Simulation summary

[HSE06 on r2SCAN geometries] AlSb in F-43m, recoiling Al atom, bonded to 4 Sb, 144-atom cell at 0 K, kicked about 3° off [-1-1-1], 68° from pointing at a bonded neighbour, on a line that passes 2.3 Å from the Sb atom 4.6 Å ahead, one trajectory after a recoil of 24.8 eV (remark: not checked against measurements): potential energy over the perfect crystal's (at the trajectory's highest frame) = 21.08 eV
[PBEsol on HSE06 geometries] theta-Al2O3, vacancy–Ga complex (Vac_Al–Ga_Al), charge -2, spin 1/2, on the Al site with 4 O at a mean 1.77 Å and the Al site with 4 O at a mean 1.77 Å, about C1 symmetry, nucleus: Al with 6 O at 1.81 to 2.09 Å, part of the defect, 6.33 Å from the atom with the most spin: quadrupole coupling eQVzz/h of ²⁷Al = -11.0 MHz, net spin on the atom (in its Voronoi cell) = 0.000 electrons
[r2SCAN+rVV10] P21/c monoclinic phase of Hf0.5Zr0.5O2 with Ag dopants at 6.25% of cation sites and charge-neutralizing O vacancies at 4.69% of sites, zero pressure, one Hf15Zr15Ag2O61 SQS (remark: not checked against measurements): mean optical permittivity = 4.72
[TASK] P-site vacancy close to the Al2O3/InP(001) interface (In-terminated substrate), 4.9 Å into the InP from interface 2, the lower cation-terminated (001) face of InP against Al2O3, at a site bonded to 4 In (remark: one site in one model; the same calculation in HSE06 missed its lab check): transition level above valence band of InP (+1/-1) = 0.76 eV